Relaxed structures from a DFT study of an ordered monolayer of the carboxylic acid C8H8O2 (R-COOH → RCOO* + ½ H2, R = benzyl) on bare Co(0001)

They can include metastable forms, forms that only their symmetry keeps from distorting, and reference structures, such as a clean host or a free molecule. Many lattices were held, and may come from another functional. Learned potentials proposed many of the starting structures, and made any amorphous part.

A slab (16 C, 32 Co, 14 H and 4 O atoms, net moment 52.6 μB), relaxed in rev-vdW-DF2 with the first 16 atoms held:
66
Lattice="-1.2317 6.3999 0 -6.1583 -2.1333 0 0 0 36" pbc="T T F"
Co -6.158 -0.711 1
Co -3.695 -0.711 1
Co -4.927 1.422 1
Co -2.463 1.422 1
Co -6.158 3.556 1
Co -3.695 3.555 1
Co -1.232 3.555 1
Co -2.463 5.689 1
Co -4.927 -1.422 3.001
Co -6.158 0.711 3.001
Co -3.695 0.711 3.001
Co -1.232 0.711 3.001
Co -4.927 2.844 3.001
Co -2.463 2.844 3.001
Co -3.695 4.978 3.001
Co -1.232 4.978 3.001
Co -2.472 1.408 5.016
Co -3.7 3.553 4.997
Co -2.443 5.683 5.024
Co -6.141 -0.7 5.053
Co -3.714 -0.699 5.052
Co -4.925 1.406 5.058
Co -6.176 3.567 5.052
Co -1.2 3.565 5.053
Co -1.22 0.712 6.924
Co -4.92 2.835 6.931
Co -2.48 2.838 6.894
Co -3.689 4.957 6.896
Co -4.904 -1.442 7.04
Co -6.171 0.709 7.05
Co -3.658 0.728 7.039
Co -1.265 4.972 7.051
O -4.419 -1.515 8.948
O -3.403 0.509 8.984
O -6.423 0.713 8.998
O -1.571 4.69 9.004
C -3.759 -0.588 9.541
C -1.055 3.667 9.58
H -7.32 3.973 10.849
H -3.39 5.404 10.798
C -3.253 -0.894 10.925
H -4.501 1.629 10.901
H -2.555 3.033 10.893
C -1.485 3.311 10.983
H -4.864 4.512 11.207
H -0.967 2.382 11.265
C -4.158 1.316 11.893
C -1.193 5.713 11.87
C -3.509 0.085 12.048
C -1.34 4.336 12.088
H -5.876 -0.878 12.781
H -4.894 3.091 12.877
C -6.001 -1.948 12.957
C -4.375 2.14 13.002
C -3.091 -0.298 13.331
C -1.369 3.861 13.408
H -3.812 5.144 13.462
H -1.477 2.788 13.587
C -3.962 1.746 14.274
C -7.247 3.969 14.266
C -3.317 0.519 14.436
C -1.244 4.733 14.489
H -5.909 -1.738 15.105
H -4.147 2.397 15.132
H -2.981 0.195 15.425
H -1.257 4.336 15.507

A slab (16 C, 32 Co, 14 H and 4 O atoms, net moment 52.8 μB), relaxed in rev-vdW-DF2 with the first 16 atoms held:
66
Lattice="0 8.5332 0 -4.9267 0 0 0 0 36" pbc="T T F"
Co -2.463 1.422 1
Co 0 1.422 1
Co -3.695 3.555 1
Co -1.232 3.555 1
Co -2.463 5.689 1
Co 0 5.689 1
Co -3.695 7.822 1
Co -1.232 7.822 1
Co -3.695 0.711 3.001
Co -1.232 0.711 3.001
Co -2.463 2.844 3.001
Co 0 2.844 3.001
Co -3.695 4.978 3.001
Co -1.232 4.978 3.001
Co -2.463 7.111 3.001
Co 0 7.111 3.001
Co -2.442 1.442 5.048
Co -0.01 1.418 5.02
Co -3.68 3.554 5.011
Co -0.008 5.685 5.023
Co -3.679 7.82 5.014
Co -1.25 3.577 5.057
Co -2.44 5.71 5.054
Co -1.252 7.843 5.06
Co -3.685 0.713 6.916
Co 0 2.84 6.901
Co -3.681 4.979 6.917
Co 0 7.107 6.905
Co -2.497 2.853 7.029
Co -2.501 7.116 7.048
Co -1.198 0.713 7.055
Co -1.188 4.979 7.06
O -0.96 0.372 9.002
O -2.523 3.019 8.969
O -0.932 4.622 9.022
O -2.482 7.233 9.008
C -1.618 3.698 9.576
C -1.597 7.956 9.584
H -4.086 4.948 10.668
H -3.431 0.774 10.85
H -0.818 2.266 10.82
C -1.354 3.227 10.986
C -1.224 7.604 11.002
H -1.369 6.516 11.103
H -0.142 7.781 11.12
H -2.326 2.927 11.4
C -4.408 4.826 11.706
C -3.091 0.586 11.875
C -0.606 4.046 12.001
C -1.971 8.317 12.105
H -2.845 6.073 12.504
C -3.715 5.464 12.735
H -4.631 1.811 12.766
C -3.762 1.181 12.948
C -1.007 3.919 13.342
C -1.541 8.115 13.426
H -1.878 3.303 13.58
H -0.672 7.479 13.612
C -4.116 5.33 14.066
C -3.327 0.981 14.258
C -0.306 4.551 14.369
C -2.21 0.177 14.495
H -3.551 5.834 14.855
H -3.861 1.455 15.086
H -0.638 4.436 15.404
H -1.853 0.011 15.515

A slab (16 C, 32 Co, 14 H and 4 O atoms, net moment 52.6 μB), relaxed in rev-vdW-DF2 with the first 16 atoms held:
66
Lattice="-9.8533 0 0 0 -4.2666 0 0 0 36" pbc="T T F"
Co -7.39 -2.844 1
Co -4.927 -2.844 1
Co -2.463 -2.844 1
Co 0 -2.844 1
Co -8.622 -0.711 1
Co -6.158 -0.711 1
Co -3.695 -0.711 1
Co -1.232 -0.711 1
Co -8.622 -3.555 3.001
Co -6.158 -3.555 3.001
Co -3.695 -3.555 3.001
Co -1.232 -3.555 3.001
Co -7.39 -1.422 3.001
Co -4.927 -1.422 3.001
Co -2.463 -1.422 3.001
Co 0 -1.422 3.001
Co -9.83 -2.832 5.049
Co -4.931 -2.822 5.021
Co -2.465 -2.842 4.999
Co -3.708 -0.71 5.02
Co -1.214 -0.712 5.012
Co -7.415 -2.826 5.058
Co -8.612 -0.703 5.08
Co -6.165 -0.725 5.051
Co -6.149 -3.56 6.906
Co -3.692 -3.554 6.925
Co -1.274 -3.558 6.9
Co -2.471 -1.416 6.921
Co -4.891 -1.418 7.03
Co -0.049 -1.425 7.019
Co -8.64 -3.555 7.052
Co -7.363 -1.406 7.082
O -0.478 -1.769 8.929
O -8.951 -3.549 8.981
O -4.88 -1.699 8.968
O -7.118 -1.439 9.077
C -9.762 -2.739 9.541
C -6.007 -1.806 9.579
H -2.59 -1.82 10.162
H -6.62 -3.438 10.72
C -5.98 -2.55 10.899
H -0.587 -4.077 10.994
C -0.213 -3.034 10.993
H -4.952 -2.909 11.044
C -2.332 -1.623 11.205
H -8.092 -0.78 11.293
H -9.094 -3.073 11.51
H -4.083 -0.42 11.523
C -1.16 -2.153 11.761
C -3.178 -0.827 11.978
C -6.444 -1.866 12.164
C -7.547 -1.007 12.214
C -0.892 -1.903 13.114
H -4.91 -2.832 13.324
C -2.888 -0.566 13.318
C -5.772 -2.164 13.356
C -7.951 -0.456 13.432
H -8.817 -4.06 13.463
H -9.845 -2.318 13.568
H -3.553 -4.213 13.922
C -1.744 -1.118 13.89
C -6.183 -1.624 14.574
C -7.28 -0.764 14.616
H -1.505 -0.929 14.94
H -5.642 -1.878 15.489
H -7.607 -0.324 15.561

A slab (16 C, 40 Co, 14 H and 4 O atoms, net moment 66.4 μB), relaxed in rev-vdW-DF2 with the first 20 atoms held:
74
Lattice="1.2316 10.6666 0 -4.9267 0 0 0 0 36" pbc="T T F"
Co -2.463 1.422 1
Co 0 1.422 1
Co -3.695 3.555 1
Co -1.232 3.555 1
Co -2.463 5.689 1
Co 0 5.689 1
Co -3.695 7.822 1
Co -1.232 7.822 1
Co -2.463 9.955 1
Co 0 9.955 1
Co -3.695 0.711 3.001
Co -1.232 0.711 3.001
Co -2.463 2.844 3.001
Co 0 2.844 3.001
Co -3.695 4.978 3.001
Co -1.232 4.978 3.001
Co -2.463 7.111 3.001
Co 0 7.111 3.001
Co -3.695 9.244 3.001
Co -1.232 9.244 3.001
Co 0.008 1.418 5.03
Co -3.679 3.55 5.035
Co -2.443 5.69 5.034
Co -0.012 5.684 5.022
Co -3.688 7.824 5.009
Co -1.228 7.845 5.027
Co -0.012 9.957 5.025
Co -2.483 1.444 5.063
Co -1.246 3.566 5.069
Co -2.443 9.976 5.062
Co -1.239 0.715 6.927
Co 0.006 2.854 6.933
Co -3.709 4.997 6.917
Co -2.474 7.116 6.938
Co 0.013 7.114 6.928
Co -3.699 9.228 6.923
Co -1.212 9.223 7.041
Co -3.73 0.697 7.069
Co -2.455 2.852 7.078
Co -1.218 5.013 7.069
O -3.853 0.4 9.019
O -2.484 3.07 9.039
O -1.537 5.116 9.015
O -1.219 9.299 8.985
C -2.188 4.176 9.601
H -3.593 8.28 9.62
C -1.939 10.158 9.605
H 0.272 2.929 9.872
H -0.359 6.706 10.47
C -3.755 8.213 10.703
H -1.321 1.452 11.014
C -4.594 2.822 10.956
C -2.638 4.465 11.019
H -3.08 5.48 10.987
C -2.004 10.043 11.109
C 0.216 7.308 11.182
H -3.479 0.364 11.529
H -1.006 9.738 11.471
C -0.563 1.971 11.605
H -1.726 4.567 11.632
C -3.034 9.03 11.579
C -3.601 3.503 11.672
C -0.013 7.196 12.553
H -0.763 6.497 12.933
C -0.492 1.791 12.987
C -3.279 8.913 12.957
C -3.543 3.321 13.062
C 0.709 8.002 13.441
H -1.194 1.122 13.491
H -2.773 3.843 13.638
C -4.442 2.475 13.716
H -2.723 9.549 13.654
H 0.533 7.925 14.517
H -4.373 2.345 14.799

A slab (16 C, 40 Co, 14 H and 4 O atoms, net moment 65.2 μB), relaxed in rev-vdW-DF2 with the first 20 atoms held:
74
Lattice="-12.3166 0 0 0 -4.2666 0 0 0 36" pbc="T T F"
Co -9.853 -2.844 1
Co -7.39 -2.844 1
Co -4.927 -2.844 1
Co -2.463 -2.844 1
Co 0 -2.844 1
Co -11.085 -0.711 1
Co -8.622 -0.711 1
Co -6.158 -0.711 1
Co -3.695 -0.711 1
Co -1.232 -0.711 1
Co -11.085 -3.555 3.001
Co -8.622 -3.555 3.001
Co -6.158 -3.555 3.001
Co -3.695 -3.555 3.001
Co -1.232 -3.555 3.001
Co -9.853 -1.422 3.001
Co -7.39 -1.422 3.001
Co -4.927 -1.422 3.001
Co -2.463 -1.422 3.001
Co 0 -1.422 3.001
Co -9.836 -2.87 5.032
Co -4.94 -2.87 5.026
Co -0.009 -2.865 5.019
Co -11.085 -0.732 5.006
Co -8.624 -0.715 5.03
Co -6.153 -0.711 5.027
Co -3.675 -0.736 5.032
Co -7.389 -2.881 5.06
Co -2.449 -2.841 5.051
Co -1.254 -0.715 5.062
Co -11.073 -3.575 6.931
Co -3.698 -3.558 6.925
Co -7.397 -1.455 6.908
Co -12.289 -1.439 6.916
Co -9.86 -1.448 6.935
Co -4.934 -1.437 6.924
Co -1.197 -3.557 7.018
Co -8.64 -3.584 7.063
Co -6.139 -3.572 7.061
Co -2.49 -1.42 7.081
O -1.034 -3.707 8.944
O -8.513 -3.876 9.007
O -6.265 -3.687 9.02
O -2.473 -1.177 9.055
C -7.379 -3.905 9.606
C -1.716 -0.303 9.6
H -11.615 -1.115 9.689
H -5.206 -1.213 9.887
H -9.731 -2.444 10.536
C -11.614 -1.427 10.74
H -3.628 -2.729 10.971
C -5.318 -1.411 10.954
C -7.406 -4.17 11.093
C -1.555 -0.276 11.101
C -10.53 -2.16 11.225
H -8.413 -0.279 11.338
H -1.402 -3.492 11.402
H -7.314 -3.179 11.581
C -4.407 -2.266 11.58
C -0.366 -1.092 11.578
H -2.478 -0.647 11.571
C -6.354 -0.82 11.683
C -10.491 -2.552 12.565
H -9.65 -3.136 12.947
C -4.495 -2.522 12.947
C -0.325 -1.5 12.919
C -6.45 -1.103 13.056
H -3.783 -3.197 13.43
C -11.552 -2.219 13.411
H -1.16 -1.251 13.581
H -7.26 -0.651 13.639
C -5.527 -1.936 13.686
H -11.537 -2.535 14.458
H -5.619 -2.136 14.757

A slab (16 C, 40 Co, 14 H and 4 O atoms, net moment 66.3 μB), relaxed in rev-vdW-DF2 with the first 20 atoms held:
74
Lattice="1.2316 10.6666 0 -4.9267 0 0 0 0 36" pbc="T T F"
Co -2.463 1.422 1
Co 0 1.422 1
Co -3.695 3.555 1
Co -1.232 3.555 1
Co -2.463 5.689 1
Co 0 5.689 1
Co -3.695 7.822 1
Co -1.232 7.822 1
Co -2.463 9.955 1
Co 0 9.955 1
Co -3.695 0.711 3.001
Co -1.232 0.711 3.001
Co -2.463 2.844 3.001
Co 0 2.844 3.001
Co -3.695 4.978 3.001
Co -1.232 4.978 3.001
Co -2.463 7.111 3.001
Co 0 7.111 3.001
Co -3.695 9.244 3.001
Co -1.232 9.244 3.001
Co -0.014 1.417 5.037
Co -3.683 3.542 5.035
Co -2.444 5.686 5.03
Co -0.009 5.682 5.02
Co -3.685 7.823 5.008
Co -1.224 7.838 5.02
Co -2.446 9.978 5.043
Co 0.004 9.972 5.031
Co -2.473 1.443 5.08
Co -1.248 3.569 5.067
Co -0.003 2.85 6.929
Co -3.697 4.997 6.918
Co -2.454 7.118 6.934
Co 0.024 7.115 6.929
Co -3.66 9.209 6.922
Co -3.764 0.718 7.02
Co -1.277 0.674 7.015
Co -1.191 9.221 6.981
Co -2.455 2.864 7.078
Co -1.209 5.019 7.059
O -0.513 10.27 8.756
O -3.814 0.46 8.99
O -1.407 5.081 9.017
O -2.318 3.02 9.055
H -2.905 8.346 9.23
C -1.568 10.545 9.472
C -1.998 4.117 9.621
H 0.248 6.727 9.83
H -4.43 2.895 10
C -3.226 8.269 10.281
C 0.706 7.346 10.611
C -1.573 10.112 10.918
C -4.306 2.75 11.075
C -2.336 4.367 11.077
H -2.75 5.392 11.112
H -1.019 1.376 11.175
C -2.65 9.096 11.25
H -0.577 9.713 11.169
H -2.98 0.349 11.529
H -1.379 4.417 11.625
C -0.238 1.879 11.744
C -3.271 3.401 11.758
C 0.283 7.224 11.937
H -0.508 6.518 12.2
C -3.075 8.955 12.579
C 0.868 8.025 12.921
C -0.095 1.658 13.114
C -3.136 3.175 13.136
H -2.636 9.595 13.351
H -0.776 0.979 13.634
H -2.327 3.669 13.682
C -4.005 2.315 13.812
H 0.542 7.938 13.961
H -3.88 2.153 14.885

A slab (8 C, 24 Co, 7 H and 2 O atoms, net moment 39.8 μB), relaxed in rev-vdW-DF2 with the first 12 atoms held:
41
Lattice="-1.2317 6.3999 0 -4.9267 0 0 0 0 36" pbc="T T F"
Co -4.927 1.422 1
Co -2.463 1.422 1
Co -3.695 3.555 1
Co -1.232 3.555 1
Co -4.927 5.689 1
Co -2.463 5.689 1
Co -3.695 0.711 3.001
Co -1.232 0.711 3.001
Co -4.927 2.844 3.001
Co -2.463 2.844 3.001
Co -3.695 4.978 3.001
Co -1.232 4.978 3.001
Co -4.922 1.422 5.019
Co -2.461 1.423 5.023
Co -3.694 3.569 5.038
Co -1.228 3.573 5.038
Co -4.924 5.672 5.058
Co -2.465 5.67 5.066
Co -1.23 0.741 6.941
Co -4.933 2.842 6.946
Co -2.46 2.84 6.945
Co -3.686 0.74 6.953
Co -3.699 4.966 7.058
Co -1.232 5 7.057
O -3.582 4.909 9.018
O -1.387 5.419 8.977
H -2.466 1.174 9.615
C -2.497 5.263 9.592
H -4.178 2.785 10.366
C -2.84 1.112 10.645
C -3.808 2.028 11.066
C -2.53 5.526 11.082
H -1.532 5.879 11.389
C -2.366 0.114 11.506
H -2.704 4.556 11.582
C -4.304 1.972 12.372
H -5.073 2.677 12.699
C -2.875 0.065 12.812
C -3.829 0.99 13.246
H -3.751 5.689 13.497
H -4.218 0.93 14.265

A slab (8 C, 24 Co, 7 H and 2 O atoms, net moment 39.4 μB), relaxed in rev-vdW-DF2 with the first 12 atoms held:
41
Lattice="-7.39 0 0 0 -4.2666 0 0 0 36" pbc="T T F"
Co -4.927 -2.844 1
Co -2.463 -2.844 1
Co 0 -2.844 1
Co -6.158 -0.711 1
Co -3.695 -0.711 1
Co -1.232 -0.711 1
Co -6.158 -3.555 3.001
Co -3.695 -3.555 3.001
Co -1.232 -3.555 3.001
Co -4.927 -1.422 3.001
Co -2.463 -1.422 3.001
Co 0 -1.422 3.001
Co -2.482 -2.858 5.043
Co -0.003 -2.852 5.013
Co -6.144 -0.727 5.033
Co -1.235 -0.72 5.022
Co -4.903 -2.838 5.07
Co -3.713 -0.701 5.064
Co -6.192 -3.569 6.922
Co -2.447 -1.427 6.949
Co -1.219 -3.563 6.951
Co -4.958 -1.43 7.048
Co -0.03 -1.43 6.952
Co -3.663 -3.561 7.091
O -5.208 -1.703 8.978
O -3.778 -3.446 9.067
C -4.63 -2.657 9.603
H -0.044 -2.96 9.819
H -2.132 -1.863 10.521
C -0.058 -2.377 10.748
C -4.993 -2.899 11.059
H -5.052 -3.995 11.18
C -1.245 -1.772 11.154
C -6.278 -2.247 11.509
H -4.142 -2.568 11.681
C -1.293 -1.047 12.348
C -6.338 -1.524 12.707
H -2.219 -0.557 12.66
C -0.143 -0.932 13.13
H -5.436 -1.416 13.318
H -0.167 -0.36 14.061

A slab (8 C, 24 Co, 7 H and 2 O atoms, net moment 39.8 μB), relaxed in rev-vdW-DF2 with the first 12 atoms held:
41
Lattice="-1.2317 6.3999 0 -4.9267 0 0 0 0 36" pbc="T T F"
Co -4.927 1.422 1
Co -2.463 1.422 1
Co -3.695 3.555 1
Co -1.232 3.555 1
Co -4.927 5.689 1
Co -2.463 5.689 1
Co -3.695 0.711 3.001
Co -1.232 0.711 3.001
Co -4.927 2.844 3.001
Co -2.463 2.844 3.001
Co -3.695 4.978 3.001
Co -1.232 4.978 3.001
Co -4.928 1.417 5.027
Co -2.449 1.418 5.033
Co -3.692 3.563 5.033
Co -1.231 3.568 5.032
Co -4.924 5.675 5.05
Co -2.477 5.681 5.07
Co -3.663 0.744 6.933
Co -2.454 2.84 6.948
Co -4.936 2.852 6.939
Co -1.196 0.727 7.011
Co -3.73 4.947 7.041
Co -1.251 4.993 7.014
O -1.684 6.089 8.758
O -3.663 5.051 9.031
H -2.58 1.571 9.533
C -2.661 5.661 9.506
H -4.312 3.15 10.295
C -2.944 1.505 10.568
C -3.924 2.404 10.995
C -2.598 5.946 10.985
H -1.597 6.338 11.225
C -2.443 0.521 11.43
H -2.73 4.986 11.516
C -4.402 2.345 12.307
H -5.179 3.039 12.64
C -2.937 0.465 12.74
C -3.903 1.374 13.179
H -3.794 6.095 13.422
H -4.28 1.311 14.203
